r2SCAN+U shifted to the HSE06 gap predicts that monoclinic H₂Mn₃O₁₆P₄Sr₂ [P2₁/c] has a long-wavelength limit of the optical refractive index n∞ of 1.65, an electronic contribution to the dielectric constant of 2.74, an index of refraction n for 589 nm light of 1.67, a birefringence Δn at long wavelengths of 0.022, a double refraction for 589 nm light of 0.023 and an Abbe no. of 69.